| Formula | System | Theory | Remark | Result |
|---|---|---|---|---|
| clean W(110) surface | Si atom (in C3H7Si; bonded to C, and to 4 W of the surface) of reacted Si(nPr)Cl3 (split into C3H7Si (on W) and 3 × Cl (on W)), adsorbed at a surface density of 0.88 × 10¹⁴ per cm² | PBEsol ΔSCF on r2SCAN+rVV10 geometries | its lab check passed, but had no case like this; other products may be lower | Si 2p3/2 core-level binding energy (CLBE, Fermi-level reference, aligned to one measured peak) 98.90 eV |
| polar orthorhombic (Pca21) ZrO2 with Co on 6.25% of the cation sites and compensating vacancies on 3.12% of the O sites | stress-free, one quasi-random Zr30Co2O62 cell, uniform polarization reversal with the polar and spacer layers swapping roles | r2SCAN+rVV10 | not checked against measurements | energy barrier to polarisation reversal, ΔEb 45.8 meV per formula unit; end-point energy difference of the switching path (final minus initial) at fixed dopant arrangement 40.7 meV per formula unit; spontaneous polarization Ps (half the switched charge along c) 45.4 μC cm⁻² |
| the asymmetric 41.0° grain boundary (1 -11 7)/(3 -3 1) (Σ57) in CsCl-type RuAl | - | r2SCAN | - | excess volume per area, ΔV/A 0.38 angstrom; d_min(Al-Al) 2.64 angstrom; min. Al-Ru interatomic distance, d_min 2.35 angstrom; d_min(Ru-Ru) 2.33 angstrom |
| (010) surface of α-MoO₃ with 7.0 HF per nm² adsorbed on the clean surface | removal of one surface atom as H2O(g), 1.29 nm² supercell | rev-vdW-DF2//r2SCAN+rVV10 | not checked against measurements; a rebuilt layer, which a real surface needn't reach; an upper bound; the slab may be too thin | removal energy at the easiest site found, with any ligands taken from the surface 0.73 eV |
| single silver atom on free-standing graphene with a triple vacancy | - | r2SCAN+rVV10 | not checked against measurements; leaving the opening costs more | through-sheet diffusion barrier from the deepest site 1.21 eV |
| the aqueous oxidation of the Si-Si bond of SiH(SiH3)2-SiH3 (a cluster model of silicon) by H2O2 with F⁻ | 3 further explicit waters, etchant at 1 mol/L, its parts already together, multistep oxidation | ωB97M-V/SMD//B3LYP-D4 | this method missed its lab check | Gibbs energy of activation at 25 °C taken as the largest increase from the reactants or any preceding minimum 107.3 kJ mol⁻¹; decadic logarithm of the Eyring–Polanyi rate per bond in s⁻¹ at 25 °C with the pre-formed etchant complex at 1 mol dm⁻³ -6.0 |
| a-ZrO₂/a-Al₂O₃ stack | model's 18 O atoms bonded to four Zr in the amorphous ZrO2 in a stack | PBEsol on HSE06 geometries | atoms' shifts narrowly missed their lab check; one small model of the interface | mean initial-state O 1s binding energy shift relative to the average in the amorphous ZrO₂ interior 0.15 eV; lowest initial-state contribution to the oxygen 1s chemical shift from the mean peak position inside the amorphous ZrO₂ -0.45 eV; maximum O 1s binding-energy shift in the initial-state approximation, referenced to the mean in the amorphous ZrO₂ interior 0.45 eV |
| bare Si(100) p(2×2) surface with tilted dimers | Cl atom (in Cl2OW; bonded to W; one of 2 alike) of reacted WOCl4 (split into Cl2OW (on Si) and 2 × Cl (on Si)), adsorbed at a surface density of 0.85 × 10¹⁴ per cm² | PBEsol ΔSCF on r2SCAN+rVV10 geometries | its lab check passed, but had no case like this; other products may be lower; less sure, as electrons probably drifted into a level that the hole pulls down | Cl 2p3/2 XPS peak position on a binding-energy scale zeroed at the adsorbate-free surface's vacuum level and calibrated with one measured line 204.45 eV |
| clean C54-TiSi₂(001) surface | reaction MoCp2H2 → MoH(C5H5)2* + H* (MoCp2H2 = bis(cyclopentadienyl)dihydridomolybdenum), 1.57 nm² supercell, gas pressure 10 Pa | transition-state theory on rev-vdW-DF2//r2SCAN+rVV10 | this method missed its lab check on sticking probabilities; a higher saddle may lie on the way; the adsorbed molecule has a nearly broken bond; the slab has a lower form | Arrhenius activation energy for reaction from the adsorbed state (250 °C) 0.29 eV; log k (base 10, k in s⁻¹) for the surface reaction from the adsorbed state at 250 °C 10.8 |
| one CH4 molecule on free-standing graphene with a six-atom hole (one ring) whose 6 rim atoms are replaced by O | at the transition state for passing through | r2SCAN+rVV10 | - | max. atomic displacement (sheet) 0.08 angstrom; ΔE_def of the membrane 0.05 eV; net magnetic moment 0.00 μ_B |
| Si•(Si₂Ge) dangling bond near the HfO₂/SiO₂/Si₀.₅Ge₀.₅(001) interface with the Si₀.₅Ge₀.₅ held to the Si in-plane lattice | 0.6 Å into Si₀.₅Ge₀.₅ from interface 1 (top (001) face of Si₀.₅Ge₀.₅, in contact with SiO₂) | TASK | one site in one model; shallow levels aren't counted | most stable defect charge state with the Fermi energy at the valence-band maximum of Si₀.₅Ge₀.₅ 0.00 e; stable charge state at the CBM of Si₀.₅Ge₀.₅ -1 e |
| arsenic–strontium neutral-atom pair in isolation | zero of energy at infinitely separated atoms, lowest electronic state obtained | scalar-relativistic CCSD(T) | not checked against measurements | two-body interaction energy at 0.4 Å separation 3786.6 eV; two-body interaction energy at 0.45 Å separation 2703.0 eV; two-body interaction energy at 0.5 Å separation 1998.5 eV; two-body interaction energy at 0.6 Å separation 1107.5 eV; two-body interaction energy at 0.7 Å separation 622.7 eV; two-body interaction energy at 0.8 Å separation 376.8 eV |
| protonolysis reaction Ir(CH₂CHCH₂)(CO)₃(g) + HCOOH(g) → Ir(HCOO)(CO)₃(g) + CH₃CHCH₂(g) | - | transition-state theory with Eckart tunneling on ωB97M-V//ωB97X-D3(BJ) | this method missed its lab check on rates | log₁₀[k∞(100 °C)/(cm³ molec⁻¹ s⁻¹)] -29.2; log₁₀[k∞(200 °C)/(cm³ molec⁻¹ s⁻¹)] -26.1; log₁₀[k∞(300 °C)/(cm³ molec⁻¹ s⁻¹)] -24.1; log₁₀[k∞(400 °C)/(cm³ molec⁻¹ s⁻¹)] -22.6 |
| Co solute atom at the Σ3 (111) symmetric tilt grain boundary about [1-10] in fcc Rh | replacing Rh at the grain-boundary plane, solute density 1/0.75 nm⁻² | r2SCAN | this method missed its lab check | solute binding energy relative to a substitutional site in bulk Rh, negative if bound -0.06 eV |
| one Sb atom on defect-free freestanding single-layer 1T-HfSe₂ | - | RPBE on r2SCAN+rVV10 geometries | the same calculation in r2SCAN+rVV10 missed its lab check; may not be converged | E_sheet + E_free atom − E_sheet+atom at the most stable site 0.03 eV; ETS (through-sheet penetration, free atom = 0) 2.27 eV |
| In-Ga-O in the amorphous phase (In:Ga at. ratio 1:2) | metal with a share of the trapped electrons at interstitial H (charge -1; with two electrons trapped on metals) | r2SCAN | such values missed their lab check, which had only other elements; a learned potential made the glass; some sites may ionize in a larger cell; most sites include a lasting rearrangement of the glass; most sites are probably less stable than at charge +1 | 12-site mean of the magnitude of C_Q = eQV_zz/h for In-115 where the atom in question is In 276 MHz; lower end of the range of ¹¹⁵In C_Q magnitudes at 12 indium sites 149 MHz; ¹¹⁵In C_Q magnitude (max. of 12 In sites) 424 MHz; ¹¹⁵In C_Q magnitude std. dev. (1σ, 12 In sites) 72 MHz; mean abs(C_Q) of ¹¹⁵In bonded to 3 O (3 sites) 363 MHz; mean abs(C_Q) of ¹¹⁵In bonded to 4 O (5 sites) 277 MHz |
| gaseous MnO(OH) | name: hydroxooxomanganese | ωB97M-V//ωB97X-D3(BJ) | not checked against measurements; spin-contaminated | ionisation energy (vertical) 9.99 eV; adiabatic ionization potential 9.48 eV; vertical electron affinity EA_v 1.80 eV; EA_ad 1.95 eV; VDE (anion) 2.14 eV |
| non-crystalline In–Ga–Zn oxide with [In]:[Ga]:[Zn] = 3:1:2 | O atom (neighbours In at 2.08 Å (which has 6 O), In at 2.10 Å (5 O), In at 2.10 Å (5 O)), quenched sample no. 4, free of defects, convolved with a 1 eV broadening function, energies calibrated on the observed peak of ZnO | LAK with a full core hole on r2SCAN geometries | such values missed their lab check; a learned potential made the glass | O K-edge absorption threshold (taken at a cross-section of 0.25 Mb) 530.89 eV; centroid energy of the O K-edge absorption spectrum between 528 and 548 eV 538.30 eV; energy position of peak 1 of 3 in the O K-edge X-ray absorption near-edge structure 532.3 eV; energy of the 2nd of 3 peaks in the O K-edge XANES 535.4 eV; position of the 3rd of 3 oxygen K-edge X-ray absorption peaks 539.5 eV |
| In-Zn-O in the amorphous phase (In:Zn at. ratio 1:1) | In atom (with a share of the trapped electrons; neighbours O at 2.08, 2.18, 2.33 and 2.57 Å; nearest metal Zn at 2.82 Å; 3.64 Å from the defect) at interstitial H (charge -1; as a hydroxyl; nearest metals Zn at 2.4 Å, Zn at 2.4 Å, Zn at 2.5 Å, In at 2.7 Å and In at 3.0 Å) | LAK on r2SCAN geometries | such values missed their lab check, which had only other elements; a learned potential made the glass; it may ionize in a larger cell; metals trap two of the electrons, and in HSE06 such forms are almost never as stable as charge +1 | C_Q(¹¹⁵In) -357 MHz; EFG tensor asymmetry 0.57 |
| bare m-ZrO₂(-111) surface | reaction Zr* + TaCl5(g) → [1 Ta in Zr's place, with 1 Cl adsorbed]* + ZrCl4(g) at a top Zr atom (originally bonded to 6 O), 1.33 nm² supercell | RPBE//r2SCAN+rVV10 | not checked against measurements | conversion-step reaction energy (negative = exothermic) -0.85 eV |
| elementary step Pt(CH₂CHCH₂)* → Pt* + CH₂CHCH₂* on the Si termination of PtSi(011) (cell with b < a < c) | - | optB88-vdW//rev-vdW-DF2 | this method puts whole depositions too far uphill | ΔrE for separately adsorbed species 0.36 eV |
| the aqueous oxidation of the Ge-Ge bond of GeH2(GeH3)-GeH3 (a cluster model of germanium) by H2O2 with H3O⁺ | 3 further explicit waters, etchant at 1 mol/L, its parts already together, one-step oxidation | ωB97M-V/SMD//B3LYP-D4 | this method missed its lab check; probably too high, as this functional overestimates saddles with a long O-O bond; ωB97M-V's barriers for Ge and SiGe are far above those from measured etch rates | gas-phase electronic component of the free-energy barrier at 25 °C 42.1 kJ mol⁻¹; implicit solvation term in ΔG‡ (25 °C) 61.2 kJ mol⁻¹; ΔZPE‡ at 25 °C -4.0 kJ mol⁻¹; thermal enthalpy term ΔH‡_therm of the Gibbs energy of activation at 25 °C 3.0 kJ mol⁻¹; -TΔS term in the Gibbs free energy barrier at 25 °C 45.9 kJ mol⁻¹ |
| Cl-covered Si(001)-2×1, with one C atom just under the site | reaction H(g) + Cl* → HCl(g) (abstraction by a radical) at a surface Si atom, 2.36 nm² cell | r2SCAN+rVV10 | - | TS distance between the H and Cl atoms that become bonded 1.66 angstrom; TS bond length of the Si–Cl bond that is cleaved 2.22 angstrom; lower bound on the imaginary frequency of the transition state 682 1/cm |
| gaseous trimethyl(methylcyclopentadienyl)platinum (Pt(MeCp)Me3) | C atom (bonded to 3 H and C), free molecule | r2SCAN ΔSCF on r2SCAN+rVV10 geometries | its lab check passed, but lacked some of these elements | C 1s BE (vs. E_vac, one-point calibration to experiment) 290.81 eV; C 1s chemical shift referenced to the carbon atom bonded to 4 H in the free CH₄ molecule -0.03 eV; C 1s initial-state shift vs. C bound to 4 H in CH₄(g) 0.77 eV; electronic relaxation part of the carbon 1s XPS shift, referenced to C attached to 4 H in CH₄ vapour -0.80 eV |